{"compound": "F-43m 3C-SiC with 1.56% Ga occupancy of the C site (7.6×10²⁰ cm⁻³)", "system": "periodically repeated neutral dopants, lattice constants fixed at the undoped r2SCAN values, no SOC", "method": "LAK on r2SCAN geometries", "remark": "not checked against measurements", "share of the conduction band edge on Ga [%]": 1.6, "spin splitting of the conduction band edge (minority minus majority) [eV]": 0.006}